Simulation summary

Compound & Space group & System & Method & Remark & Result \\
\hline
La$_2$Cu$_2$O$_5$ & Pbam & Be$_{\mathrm{Cu}}$ defect, 1/8 substitution & r²SCAN+SOC & doubtful: it includes the strain energy of another functional's geometry & ΔE$_{sub}$ -3.22 eV \\
Pd$_8$AuSn$_6$ & R-3 & Zn$_{\mathrm{Pd}}$ defect (12-fold site), 1/16 substitution & r2SCAN meta-GGA & - & lattice parameter a 7.801 angstrom; lattice parameter c 16.42 angstrom; ⟨d$_{NN}$⟩ (dopant site, 12-fold coordination) 2.941 angstrom; per-atom volume change ΔV/V$_0$ -0.410 % \\
In$_3$Ga$_2$P$_4$As & I-4m2 & Sn$_{\mathrm{In}}$ defect (next to 2 As and 2 P), 1/9 substitution & HSE06 hybrid DFT & doubtful: it includes the strain energy of another functional's geometry & ΔE$_{sub}$ 1.60 eV \\
GaAl$_7$N$_7$As & Pm & Al$_{\mathrm{i}}^{×}$ defect, supercell of 32 atoms & DFT (PBEsol) & - & calculated energy gap between occupied and unoccupied states 0.000 eV \\